DFT results

bare amorphous InGaZnO4, O atom (bonded to C, and to Zn of the surface) of intact adsorbed CoCp(CO)2, coverage 0.86 per nm² / r2SCAN+rVV10 (remark: one small patch, and a learned potential made the glass; a bond of the surface opens) / O–C bond length: 1.27 Å / O–Zn(surf) bond length: 2.02 Å / height relative to the topmost heavy atom of the surface before adsorption: 0.0 Å
pristine W(110), O atom (in C5O5W; bonded to C, and to W of the surface) of reacted W(CO)6 (split into C5O5W (on W) and CO (on W)), at a coverage of 0.88/nm² / r2SCAN+rVV10 (remark: other products may be lower) / O–C bond length: 1.29 Å / O–W(surf) bond length: 2.08 Å / height relative to the topmost heavy atom of the surface before adsorption: 2.1 Å
hydroxylated α-cristobalite SiO2(101) (single silanols, 4.9 OH/nm²), O atom (in C2H5Cl2HfO2; bonded to C and Hf; accepting an H bond from O) of the adsorbed product of the step O-HfCl3* + glycol → O-HfCl2(OCH2CH2OH)* + HCl (earlier: HfCl4 binds at O-H and loses Cl as HCl), at a coverage of 0.61/nm² / r2SCAN+rVV10 (remark: the product may have lower forms) / O–C bond length: 1.41 Å / O–Hf bond length: 1.98 Å / H···acceptor distance of the hydrogen bond accepted from O: 1.67 Å / height relative to the topmost heavy atom of the surface before adsorption: 1.1 Å
hydroxylated monoclinic HfO2(-111), with 2.3 terminal OH and 2.3 bridging OH per nm², O atom (in C13H17HfO; bonded to C and Hf, and to Hf of the surface) of the adsorbed product of the step O-H* + Hf(MeCp)2Me(OMe) → O-Hf(MeCp)2(OMe)* + CH4, coverage 0.76 per nm² / r2SCAN+rVV10 (remark: the product may have lower forms) / O–C bond length: 1.44 Å / O–Hf bond length: 2.11 Å / O–Hf(surf) bond length: 2.24 Å / height relative to the topmost heavy atom of the surface before adsorption: 0.6 Å
4H-silicon carbide [P6_3mc, #186], O-O pair (O_i–O_i), 4H polytype, charge state -2, point group Cs / HSE06 at r2SCAN's lattice / O–C bond length at the defect: 1.420 Å / average interatomic distance between the defect's O nearest to Si and its 2 neighbouring Si atoms: 1.777 Å
gaseous triethoxyphosphine (P(OEt)3), O atom (bonded to C and P; one of 3 alike), molecule in vacuo / r2SCAN+rVV10 / O–C bond length: 1.44 Å / O–P bond length: 1.65 Å
pristine Mo(110), O atom (bonded to C, and to Mo of the surface) of intact adsorbed benzaldehyde, at a coverage of 0.89/nm² / r2SCAN+rVV10 / O–C bond length: 1.36 Å / O–Mo(surf) bond length: 1.98 Å / height relative to the topmost heavy atom of the surface before adsorption: 2.1 Å
Ir(111), with a quarter layer of O in fcc hollows (2×2), O atom (in C2H3O; bonded to C, and to Ir of the surface) of reacted acetic acid (split into C2H3O (on Ir and O) and OH (on Ir)), coverage 0.98 per nm² / r2SCAN+rVV10 (remark: other products may be lower) / O–C bond length: 1.27 Å / O–Ir(surf) bond length: 2.05 Å / height relative to the topmost heavy atom of the surface before adsorption: 0.8 Å
Si(100)-(2×1) with every dimer capped by one OH and one H, the OH groups aligned on one side of the row, O atom (in CO2; bonded to C) of reacted CO2 (inserted into a surface Si-Si bond), at a coverage of 0.85/nm² / r2SCAN+rVV10 (remark: other products may be lower) / O–C bond length: 1.21 Å / height relative to the topmost heavy atom of the surface before adsorption: 0.4 Å
pristine Ru(0001), O atom (bonded to C, and to Ru of the surface; accepting an H bond from O) of intact adsorbed acetylacetone (enol), at a coverage of 0.99/nm² / r2SCAN+rVV10 / O–C bond length: 1.33 Å / O–Ru(surf) bond length: 2.11 Å / H···acceptor distance of the hydrogen bond accepted from O: 1.58 Å / height relative to the topmost heavy atom of the surface before adsorption: 2.1 Å
surface-hydroxylated (0001) α-Al2O3 (areal density of bridging OH = 15.3 nm⁻²), O atom (in a molecule with no bond to the surface; bonded to C; accepting 2 H bonds from O) of intact adsorbed HCOOH, at a coverage of 0.73/nm² / r2SCAN+rVV10 / O–C bond length: 1.22 Å / shortest H···acceptor distance among hydrogen bonds accepted from O: 1.98 Å / height relative to the topmost heavy atom of the surface before adsorption: 2.6 Å
clean RuAl(110) slab, O atom (bonded to C and Ti, and to Al of the surface; one of 2 alike) of intact adsorbed Ti(OMe)4, at a coverage of 1.00/nm² / r2SCAN+rVV10 / O–C bond length: 1.42 Å / O–Ti bond length: 2.07 Å / O–Al(surf) bond length: 1.87 Å / height relative to the topmost heavy atom of the surface before adsorption: 2.0 Å
a-Si3N4 with 4.3 NH2 sites and 4.3 NH sites per nm² of surface, O atom (bonded to C, and to Si of the surface) of intact adsorbed MeCHO, at a coverage of 0.86/nm² / r2SCAN+rVV10 (remark: one small patch, and a learned potential made the glass; the surface is metastable, as it has a lower form; at best metastable, as a reacted form is lower) / O–C bond length: 1.39 Å / O–Si(surf) bond length: 1.76 Å / height relative to the topmost heavy atom of the surface before adsorption: -0.3 Å
Si0.5Ge0.5(100)-(2×1):H with one H per dimer atom, O atom (in C5H3F6O2; bonded to C, and to Si of the surface; accepting an H bond from O) of reacted hexafluoroacetylacetone (enol) (turned into C5H3F6O2 (with H from the slab, on Si)), at a coverage of 0.82/nm² / r2SCAN+rVV10 (remark: one random arrangement of the alloy; other products may be lower) / O–C bond length: 1.42 Å / O–Si(surf) bond length: 1.68 Å / H···acceptor distance of the hydrogen bond accepted from O: 1.83 Å / height relative to the topmost heavy atom of the surface before adsorption: 1.5 Å
bare Rh(111), O atom (in C4H10AlO; bonded to C and Al, and to Rh of the surface) of reacted AlMe2(OiPr) (split into C4H10AlO (on Rh) and CH3 (on Rh)), coverage 1.01 per nm² / r2SCAN+rVV10 (remark: other products may be lower) / O–C bond length: 1.43 Å / O–Al bond length: 1.78 Å / O–Rh(surf) bond length: 2.15 Å / height relative to the topmost heavy atom of the surface before adsorption: 2.2 Å
clean TiN(100) slab, O atom (in C2F3O2; bonded to C, and to Ti of the surface; one of 2 alike) of reacted CF3COOH (split into C2F3O2 (on Ti) and H (on N)), at a coverage of 0.86/nm² / r2SCAN+rVV10 (remark: other products may be lower) / O–C bond length: 1.25 Å / O–Ti(surf) bond length: 2.16 Å / height relative to the topmost heavy atom of the surface before adsorption: 2.1 Å
bare Cu(111), O atom (bonded to C, and to Cu of the surface) of intact adsorbed EtCOOH, coverage 1.14 per nm² / r2SCAN+rVV10 / O–C bond length: 1.23 Å / O–Cu(surf) bond length: 2.06 Å / height relative to the topmost heavy atom of the surface before adsorption: 2.1 Å
gaseous tetraisopropoxohafnium (Hf(OiPr)4), O atom (bonded to C and Hf; one of 4 alike), molecule in vacuo / r2SCAN+rVV10 / O–C bond length: 1.40 Å / O–Hf bond length: 1.92 Å
pristine Ta(110), O atom (in CO; bonded to C, and to 3 Ta of the surface) of the adsorbed product of the step Ru(dmbd)(CO)3 → Ru(dmbd)(CO)2* + CO* (dmbd = 2,3-dimethylbutadiene), at a coverage of 0.81/nm² / r2SCAN+rVV10 (remark: the product may have lower forms) / O–C bond length: 1.36 Å / smallest r(O–Ta) to a substrate atom: 2.26 Å / longest O–Ta bond length to the surface: 2.32 Å / height relative to the topmost heavy atom of the surface before adsorption: 1.5 Å